B2 RuAl [Pm-3m], Mo substitutional on Al (Mo_Al), 1/16 substitution
functional: r2SCAN
energy of substitution: 0.56 eV

epsilon-InSe [P-6m2], Cl substitutional on Se (Cl_Se) (site 1 of 2), 1/16 substitution
functional: r²SCAN+D3(BJ)
energy of substitution: 0.53 eV

BiVO4 [Pnna], neutral O vacancy defect (Va_O) (3-fold site), 48-atom supercell, referenced to the pure elements
functional: r²SCAN+D3(BJ)-ATM
formation energy E_f: 3.81 eV

WRuCu2Al6 [Amm2], (010) surface, 8.5 Å film
functional: r²SCAN+SOC
remark: doubtful: it includes the strain energy of another functional's geometry
surface energy per unit area: 1.47 J/m²